Simulation summary

Ta2CAs (P6_3/mmc) by r2SCAN -> unscreened Drude plasma energy 5.44 eV, smallest eigenvalue of the unscreened plasma frequency tensor 5.24 eV, lowest-energy plasmon 22.35 eV, solar absorptance of an opaque sample 43 %, fraction of daylight transmitted by a 10-nm-thick film 23 %, hyperbolic bandwidth 0.00 eV